Compound & System & Theory & Remark & Si 2p BE shift vs. the same atom without the defect [eV] & Initial-state contribution to the Si 2p core-level shift relative to the same atom without the defect [eV] & Final-state term of ΔEB(Si 2p) relative to the same atom in the defect-free model [eV] \\
\hline
nitrided SiO2 on Si(001) & Si atom (bonded to 1 O at 1.64 Å, 1 N at 1.74 Å and 2 Si at 2.34 to 2.36 Å; bonded to the added O; 1.2 Å into the Si from the interface) at a regular Si-Si bond with added O (charge 0; 1.1 Å into the Si from the interface) in a stack & PBEsol ΔSCF on HSE06 geometries & atoms' shifts narrowly missed their lab check; one small model of the interface; the frozen core made Si's shifts 12% too large in test molecules & 0.57 & 0.19 & 0.38 \\